First-principles data

Q: What does r²SCAN give for Au2Hg9Pd6Pt [Cmmm, orthorhombic]?
A: The density is 15.59 g/cm³ and the states at Fermi level is 0.399 per eV per atom.

Task: estimate the HSE result for B2BeGd2O7 [P-42_1m, tetragonal].
Answer: calculated least direct gap 7.00 eV

Task: estimate the r²SCAN result for GeMgP2 [Pna2_1, orthorhombic].
Answer: bulk modulus 71 GPa

Task: estimate the RPA, on RPBE's structures result for the (0001) face of MnPt4 [R-3m, rhombohedral] (sites: 1).
Answer: adsorption energy of H in the RPA -0.43 eV